- the aqueous cleavage of the Si-H bond of SiH(SiH3)2-H (a cluster model of silicon) by HF, 4 further explicit waters, etchant at 1 mol/L, associative path: r²SCAN-D4/SMD//B3LYP-D4 (remark: this method missed its lab check; no saddle was found, so a constrained structure stands in for it) Gibbs energy of the first transition state relative to the separated reactants (Si-F forms, 25 °C) 76.0 kJ/mol
- the aqueous cleavage of the Si-O bond of SiF3-OSiH3 (a cluster model of SiO2) by water, 1 further explicit water, in pure water, associative path: ωB97M-V/SMD//B3LYP-D4 (remark: this method missed its lab check; no saddle was found, so a constrained structure stands in for it) Gibbs energy of the first transition state relative to the separated reactants (Si-O forms, 25 °C) 19.8 kJ/mol